{"formula": "KBiTe2", "sg": "R-3m", "xc": "r2SCAN+rVV10", "shear modulus G [GPa]": 18, "E [GPa]": 44}
{"formula": "eulytite (Bi4Si3O12)", "xc": "r2SCAN", "net magnetic moment μ [μ_B/atom]": 0.00}
{"formula": "ZnCr2N3", "sg": "Immm", "case": "(010) surface", "xc": "r2SCAN", "E_surf [J/m2]": 1.34}
{"formula": "InAsS4", "sg": "I-4", "xc": "r2SCAN", "electronic contribution to the dielectric constant from r2SCAN": 5.52}
{"formula": "MgAl2Se4", "sg": "R-3m", "xc": "HSE06+D3", "theoretical minimum direct band gap [eV]": 2.26, "mass density [g cm⁻³]": 4.08, "decomposition energy (negative if stable) [meV atom⁻¹]": 43}
{"formula": "Fe2CoNi", "sg": "P2/m", "xc": "r2SCAN", "net magnetic moment μ [μ_B/atom]": 2.17}
{"formula": "Ti4GeN3", "sg": "P63/mmc", "xc": "Meep, on r2SCAN+rVV10", "WGP extinction ratio at 193 nm [dB]": 26.0, "transmission of the wire grid at 193 nm [%]": 29}
{"formula": "AgGa3", "sg": "Pmm2", "xc": "r2SCAN+rVV10", "bulk modulus B [GPa]": 75}